Calculated properties

Task: estimate the PW91 result for calcium dichloride (space group No. 136).
Answer: theoretical minimum direct energy gap 5.265 eV
In experiments on CaCl2 (Pnnm), the band gap is 10.5 eV (single crystal, XPS and quantum yield).

Q: What does LAK give for Ru3Si2 (space group No. 187)?
A: The density of states N(E) averaged over approximately EF ± 0.2 eV is 0.895 states/eV per atom.

Task: estimate the MACE-MPA-0 (machine-learned potential) result for RuGe2 (space group Cmce).
Answer: bulk modulus B 137 GPa

Q: What does GGA-PBEsol give for W3Mo2N5 (space group No. 8) (-0.5% (100) biaxial strain)?
A: The density of states N(E) averaged over approximately EF ± 0.2 eV is 0.505 states/eV per atom, the strain energy is 0.984 meV atom⁻¹ and the average in-plane stress (tensile positive) is -3.179 GPa.

Task: estimate the CHGNet 0.3.0+D3(BJ) (machine-learned potential) result for TaNb3N4 (space group Pmm2).
Answer: volume 10.8 Å³ per atom

Q: What does GGA-PBEsol give for W2SeO9 (space group No. 65) (remark: doubtful)?
A: The density of states N(E) averaged over approximately EF ± 0.4 eV is 0.210 states/eV per atom.

Task: estimate the r²SCAN result for YAl2 (space group Fd-3m).
Answer: lowest zone-center optical phonon frequency (negative if imaginary) 164.2 cm⁻¹

Q: What does GGA-PBEsol give for Ba2TiVS6 (space group No. 164) ((0001) in-plane biaxial strain of +2.25%, no out-of-plane cell relaxation)?
A: The mean nearest-neighbour distance is 2.577 angstrom, the shortest bond length from Ba to its first coordination sphere is 3.370 angstrom and the longest Ba bond length in the first coordination shell is 3.473 angstrom.